First-principles data

Task: estimate the DFT-r2SCAN result for NaCrO2 (space group C2/m).
Answer: K_0 137 GPa

Task: estimate the DFT-r2SCAN result for PbSrSn2O6 (space group P4/mmm).
Answer: K_0 169 GPa